Simulation summary

An O atom (neighbours Zn at 1.93 Å (which has 4 O), In at 2.08 Å (5 O), In at 2.17 Å (6 O); 3.85 Å from the defect) at an O vacancy holding two H (charge 0; as two H on metals; the missing O was bonded to 3 In and 1 Zn; nearest metals In at 2.1 Å, Zn at 2.3 Å, In at 2.5 Å, In at 2.6 Å and Zn at 3.4 Å) in non-crystalline In–Ga–Zn oxide with [In]:[Ga]:[Zn] = 1:1:2 was studied in r2SCAN ΔSCF (remark: not checked against measurements; a learned potential made the glass; includes a lasting rearrangement of the glass), where its core-level O 1s binding-energy shift (relative to its element's mean in the defect-free film) equals -0.81 eV.
An O atom (bonded to 1 In and 2 Ga; 3.20 Å from the defect) at interstitial H (charge -1; as H on metal; nearest metals Ga at 1.5 Å, Ga at 3.0 Å, In at 3.0 Å, Ga at 3.1 Å and Ga at 3.2 Å) in amorphous In-Ga oxide (In:Ga = 3:1) was studied in r2SCAN (remark: such values missed their lab check; a learned potential made the glass; usually not the lowest form at this charge), where its quadrupole coupling C_Q of ¹⁷O equals 5.70 MHz and its field-gradient asymmetry η equals 0.25.